First-principles data

crystal & symmetry & lab value & functional & calculated Eg [eV] \\
\hline
rhombohedral Zn4TeSe3 & R3m & - & r²SCAN & 1.01 \\
InGa2AlO6 & C2/c & - & r²SCAN & 2.75 \\
rock-salt strontium oxide & - & band gap 5.77 eV & HSE06 & 4.79 \\
orthorhombic BiRaO2Cl & Cmcm & - & HSE06 & 4.17 \\